AgCuIn2S4 in I-4 by HSE06 hybrid DFT -> theoretical direct gap E<sub>g</sub>^dir 1.25 eV, theoretical fundamental gap including spin–orbit effects 1.24 eV
Sc<sub>2</sub>InPuO<sub>8</sub> in #65 by HSE06 hybrid DFT -> theoretical direct gap E<sub>g</sub>^dir 2.66 eV
Rb2WCl2F4 in C2/m by HSE06 hybrid DFT -> theoretical direct gap E<sub>g</sub>^dir 2.52 eV
Ba<sub>2</sub>EuBiO<sub>6</sub> in #2 by HSE06 hybrid DFT -> theoretical direct gap E<sub>g</sub>^dir 3.62 eV
Rb2CuInCl6 in Fm-3m by r²SCAN+rVV10 -> theoretical direct gap E<sub>g</sub>^dir 0.10 eV
Ba3MnTi2O8 in P-3m1 by r²SCAN+U -> theoretical direct gap E<sub>g</sub>^dir 3.73 eV
NaAsSe<sub>3</sub> in #4 by HSE06 hybrid DFT -> theoretical direct gap E<sub>g</sub>^dir 1.48 eV, theoretical fundamental gap including spin–orbit effects 1.36 eV
KBN<sub>2</sub>H<sub>6</sub> in #4 by HSE06 hybrid DFT -> theoretical direct gap E<sub>g</sub>^dir 5.99 eV, theoretical fundamental gap including spin–orbit effects 5.99 eV
SnO(SO<sub>4</sub>) in #15 by HSE06 hybrid DFT -> theoretical direct gap E<sub>g</sub>^dir 4.97 eV, theoretical fundamental gap including spin–orbit effects 4.94 eV, theoretical direct gap E<sub>g</sub>,dir with spin-orbit coupling included 4.98 eV
Sr14Sn3P12 in R3 by HSE06 hybrid DFT -> theoretical direct gap E<sub>g</sub>^dir 1.69 eV, theoretical fundamental gap including spin–orbit effects 1.69 eV, theoretical direct gap E<sub>g</sub>,dir with spin-orbit coupling included 1.69 eV
YbCoO3 in Pnma by HSE06 hybrid DFT -> theoretical direct gap E<sub>g</sub>^dir 3.17 eV
Na<sub>2</sub>FeSnF<sub>6</sub> in #1 by HSE06 hybrid DFT -> theoretical direct gap E<sub>g</sub>^dir 3.57 eV, theoretical fundamental gap including spin–orbit effects 3.40 eV
Na<sub>2</sub>V<sub>3</sub>O<sub>5</sub>(PO<sub>4</sub>)<sub>2</sub> in #56 by r²SCAN+U -> theoretical direct gap E<sub>g</sub>^dir 1.25 eV
Na<sub>3</sub>IBr<sub>6</sub> in #14 by r²SCAN+rVV10 -> theoretical direct gap E<sub>g</sub>^dir 2.02 eV, theoretical fundamental gap including spin–orbit effects 1.74 eV
Ca2InRuO6 in C2/m by HSE06 hybrid DFT -> theoretical direct gap E<sub>g</sub>^dir 2.56 eV
SrMgAmRuO<sub>6</sub> in #7 by HSE06 hybrid DFT -> theoretical direct gap E<sub>g</sub>^dir 1.58 eV